Task: estimate the r2SCAN result for tetragonal CeAsSe [P4/nmm].
Answer: largest atomic moment 0.84 μB and size of the spin polarisation at Fermi level 0.0 %

Q: What does r2SCAN give for cubic Rb2AgFeF6 [Fm-3m]?
A: The calculated least direct gap is 1.47 eV.